Computed values

1. tetragonal Ge3 Mo1 Zr4 in No. 140: DFT-HSE06 heat of formation -0.79 eV/atom
2. tetragonal Ir1 Ni2 in No. 139: MACE-MPA-0 (machine-learned potential) second-order elastic constant C44 148.4 GPa, isotropic Poisson ratio (VRH) 0.316
3. LaSbO4 in C2/c, (001) surface, 4.1 Å film: DFT-PBEsol CBM depth below vacuum 3.36 eV
4. cubic Ag1 Cl6 Fr2 In1 in No. 225, V_In^0, 40-atom cell: DFT-r2SCAN (remark: doubtful: the moment doesn't fit the electron count, so bands are partly filled on this k-mesh) total spin moment ms of the cell 2 μ_B, largest on-site spin moment 0.255 μ_B